Calculated properties

PBEsol run on Y5LiIn4 in P4/mmm, at 4 GPa finished: density of electronic states g(E) within roughly 0.2 eV on either side of the Fermi level = 0.645 states/eV per atom
WC run on ordered Mg0.375Hg0.125Zn0.5S in P3m1 (remark: doubtful: it includes the strain energy of another functional's geometry) finished: ΔHf = -0.9 eV per atom